Calculated properties

## Zr-doped InGaZnO4 (R3m, 4% of Ga sites, 4.9×10²⁰ cm⁻³), host crystal with unmixed Ga and Zn layers at its undoped r2SCAN lattice constants, regularly spaced neutral dopants, without spin-orbit effects
r²SCAN results
remark: not checked against measurements
EF − EC (undoped host with the same number of electrons in jellium): 0.789 eV

## Au2Sc (space group #139), at the r2SCAN equilibrium geometry
r²SCAN + SOC + Boltzmann transport with a constant relaxation time results
remark: the same calculation in r2SCAN missed its lab check on Hall coefficients for a constant mean free path; the mean Hall coefficient's sign depends on the scattering that is assumed
ordinary Hall coefficient R0 at 295 K in a weak field parallel to a (negative for electron-like carriers): -3.37 ×10⁻¹⁰ m³/C
low-field ordinary RH (295 K, H ∥ c): 1.68 ×10⁻¹⁰ m³/C
ordinary ⟨RH⟩ (295 K, B → 0, orientation average): -1.69 ×10⁻¹⁰ m³/C

## homogeneous gas reaction in which Ta(CH3)3Cl2 and Si2H6 swap ligands to yield TaH(CH3)2Cl2 and CH3SiH2SiH3
ωB97X-D3(BJ) results
entropy of reaction at 298 K and 1 bar: 21.6 J/(mol K)
zero-point vibrational energy contribution to the heat of reaction: 3.5 kJ mol⁻¹

## GaInO4Zn (space group #10), Si_Ga–Mg_Zn complex, Ga and Zn ordered in rows, charge +1, C1 symmetry, local vibrational mode: the highest of 4, mainly a stretch of O-Si
PBEsol at r²SCAN's lattice results
remark: its lab check passed, but had no case like this
wave number within the harmonic approximation: 879 cm-1

## silicon (100)-(2×1) surface with one NH2 group and one hydrogen atom per dimer and the groups lined up on one side of the row, band of the Si-N stretch of NH2 bonded to Hf and Si (one mode per cell) at the reacting site after the step N-H* + HfCl4 → N-HfCl3* + HCl, 1.2 nm² surface cell
GGA-PBEsol results
remark: the product may have lower forms
wave number (harmonic): 648 cm-1

## zinc-blende BP (space group F-43m), H on P's site, neutral, H relaxed off the site
PBEsol (partly with r²SCAN force constants) + T-matrix and Boltzmann transport results
remark: the same calculation in r2SCAN missed its lab check; from a small supercell, whose images affect the defect strongly
phonon thermal conductivity at 300 K and a defect density of 1 × 10¹⁷ cm⁻³: 492 W m-1 K-1
phononic thermal conductivity at 300 K with 1 × 10¹⁸ defects per cubic centimeter: 467 W m-1 K-1
300 K lattice thermal conductivity at a defect density of 1E19 cm-3: 342 W m-1 K-1
κL at 300 K with 1 × 10²⁰ defects/cm³: 149 W m-1 K-1
phononic thermal conductivity at 300 K with 1 × 10²¹ defects per cubic centimetre: 48.4 W m-1 K-1

## P42/nmc-phase ZrO2 with 1.56% O-site vacancies left uncompensated, clamping: polar-phase (001) plane at -2% biaxial strain, orientation: lowest in energy for this phase, cell: Zr32O63
GGA-PBEsol results
remark: the same calculation in r2SCAN+rVV10 missed its lab check
orientationally averaged static dielectric constant, clamped cell: 42.2
clamped out-of-plane static dielectric constant with the c axis lying in the film plane: 57.4
smallest eigenvalue of the static εr tensor at zero strain change: 19.8
intermediate principal clamped static permittivity ε^S: 49.3
highest principal static k value at fixed strain: 57.4

## amorphous SiOCN with 11% H (modelled as Si40O40N18C10H14), one H2O molecule, at one cell's lowest site, centred 1.89 Å from the nearest atom of the undisturbed glass, closest contact O to H 1.82 Å, at rest
r²SCAN+rVV10 results
remark: the glass is a bond-switching model; for the intact gas, which may also react with the glass
7th highest guest harmonic frequency in the frozen-host approximation: 180 cm-1
8th highest guest harmonic frequency in the frozen-host approximation: 100 cm-1
9th highest guest harmonic frequency in the frozen-host approximation: 90 cm-1

## an adatom of Sn on free-standing monolayer SnO
rev-vdW-DF2 results
remark: a further charge may be stable
favored charge state with the Fermi energy at the gap centre: 0.00 e

## gaseous TaCl(OH), name: chloro(hydroxo)tantalum
CCSD(T)//ωB97X-D3(BJ) results
remark: not checked against measurements; a ground state's spin is unsure
IE_v: 7.55 eV
IE_ad: 7.32 eV
vertical electron affinity (VEA): 1.14 eV
adiabatic electron affinity (EA_a): 1.18 eV
VDE (anion): 1.20 eV

## amorphous Ga-Zn oxide (Ga:Zn = 5:1), Ga atom (with a share of the trapped electrons; neighbours O at 1.85, 1.97 and 2.01 Å; nearest metal Ga at 2.58 Å; 1.45 Å from the defect) at an O vacancy (charge 0; the missing O was bonded to 3 Ga; nearest metals Ga at 1.4 Å, Ga at 1.5 Å, Ga at 2.1 Å, Ga at 3.2 Å and Ga at 3.3 Å)
r²SCAN results
remark: not checked against measurements; a learned potential made the glass; with the core hole its sign may differ
ΔEB(Ga 1s, initial state) with respect to the pristine-film Ga average: 0.27 eV
initial-state gallium 1s core-electron binding energy minus that of the same atom without the defect: 0.29 eV

## SiIN(CH3)2(ads) → N(CH3)2(ads) + SiI(ads) on hexagonal MoSi2(10-11) (Si termination)
r²SCAN+rVV10//rev-vdW-DF2 results
remark: the same calculation in rev-vdW-DF2 missed its lab check
energy barrier for the surface reaction from the adsorbed initial state: 0.60 eV

## hcp Pb, at the r2SCAN equilibrium geometry
r²SCAN + SOC + Boltzmann transport with a constant mean free path results
remark: the same calculation in r2SCAN missed its lab check
Hall carrier density at 295 K from the absolute value of the average Hall coefficient: 12.5 ×10²² cm⁻³
Hall mobility at 295 K divided by the mean free path in nm: 0.541 cm²/Vs

## β-Si3N4(0001) with 6.0 F and 6.0 NH per nm², ligand transfer F* + Al(CH3)3 → CH3* + AlF(CH3)2, which hands CH3 to a top Si atom (originally bonded to 3 N and 1 F), 1.50 nm² cell
transition-state theory on ωB97M-V//r²SCAN+rVV10 with a CCSD(T) cluster correction results
remark: r2SCAN+rVV10 missed its lab check on barriers; a higher saddle may lie on the way
log10 r (r in s⁻¹ per free site) from the gas phase at 1 Torr, 150 °C: -12.4
log10 r (r in s⁻¹ per free site) from the gas phase at 1 Torr, 250 °C: -10.3
log10 r (r in s⁻¹ per free site) from the gas phase at 1 Torr, 350 °C: -8.9
log10 k_ads→TS (s⁻¹) at 150 °C, adsorbed state as reactant: -7.6
log10 k_ads→TS (s⁻¹) at 250 °C, adsorbed state as reactant: -4.0
log10 k_ads→TS (s⁻¹) at 350 °C, adsorbed state as reactant: -1.6

## amorphous In-Ga-Zn-O (In:Ga:Zn = 4:2:3), O atom (bonded to 3 In and 1 Zn; 2.88 Å from the defect) at an O vacancy holding one H (charge +1; as H on metal; the missing O was bonded to 2 In and 2 Ga; nearest metals Ga at 1.8 Å, Ga at 2.1 Å, In at 2.5 Å, In at 2.5 Å and Zn at 3.2 Å)
r²SCAN results
remark: not checked against measurements; a learned potential made the glass; without the cell's charged background, about 0.2 eV higher per unit of positive charge; with the core hole its sign may differ
ΔEB(O 1s, initial state) with respect to the pristine-film O average: 0.32 eV
initial-state oxygen 1s core-electron binding energy minus that of the same atom without the defect: 0.40 eV

## (001)-oriented ferroelectric KNbO3 film (P4mm) sandwiched between short-circuited rhodium-terminated RhAl(001) electrodes, 17-cation-layer film, NbO2 termination, CsCl-structured RhAl strained to the film lattice, abrupt monodomain model, polarization pointing from the first layer to the last
r²SCAN+rVV10 results
remark: not checked against measurements; the electrode is strained by up to 5.6%
out-of-plane polar shift between the cation and anion sublattices at cation layer 7: 0.13 Å
out-of-plane polar shift between the cation and anion sublattices at cation layer 8: 0.08 Å
out-of-plane polar shift between the cation and anion sublattices at cation layer 9: 0.13 Å
out-of-plane polar shift between the cation and anion sublattices at cation layer 10: 0.08 Å
out-of-plane polar shift between the cation and anion sublattices at cation layer 11: 0.13 Å
out-of-plane polar shift between the cation and anion sublattices at cation layer 12: 0.08 Å